Simulation summary

a PtSSe (Se-Pt-S from the bottom) on SnS2 bilayer in AbC CbA stacking (sites lettered from the bottom, anions in capitals, strained to a common lattice) was studied in r2SCAN+rVV10 (remark: not checked against measurements), where its stacking energy ΔE_stack relative to the AbC AcB registry equals 75.53 meV per unit cell, its interlayer gap Δz between the interfacial atomic planes equals 3.789 Å and its electrostatic potential offset between vacuum plateaus (top minus bottom) equals -768.4 mV. an antiparallel bilayer of MgCl2 on ZrS2 in AbC CbA stacking (sites lettered from the bottom, anions in capitals, strained to a common lattice) was studied in r2SCAN+rVV10 (remark: not checked against measurements), where its stacking energy ΔE_stack relative to the AbC AcB registry equals 56.45 meV per unit cell, its interlayer gap Δz between the interfacial atomic planes equals 3.657 Å and its electrostatic potential offset between vacuum plateaus (top minus bottom) equals 89.4 mV. a bilayer of HfSSe (S-Hf-Se from the bottom) on ZrS2 in AbC BaC stacking (sites lettered from the bottom, anions in capitals, strained to a common lattice) was studied in optB86b-vdW (remark: not checked against measurements; sensitive to the choice of valence shells), where its stacking energy ΔE_stack relative to the AbC AcB registry equals 1.26 meV per unit cell and its interlayer gap Δz between the interfacial atomic planes equals 3.016 Å. an antiparallel bilayer of CdI2-type ZnI2 midway between AbC AcB and AbC BaC stacking (sites lettered from the bottom, anions in capitals) was studied in r2SCAN+rVV10 (remark: not checked against measurements), where its stacking energy ΔE_stack relative to the AbC AcB registry equals 13.86 meV per unit cell and its interlayer gap Δz between the interfacial atomic planes equals 3.683 Å.